crystal, space group, system, functional, result
CdZnF4, #65, [100] axis strained uniaxially by -2%, AM05, E_strained − E_unstrained 1.736 meV atom⁻¹; applied uniaxial stress (σ > 0 for tension) -2.348 GPa
Fe2PtCo, #47, -, EAM (force field), modulus of rigidity (Hill average) 40.32 GPa; Hill-averaged Young's modulus 112.1 GPa; VRH Poisson's ratio 0.390; polycrystalline longitudinal sound velocity 4.192 km s⁻¹; polycrystalline transverse sound velocity 1.780 km s⁻¹; ΘD (elastic) 262.2 K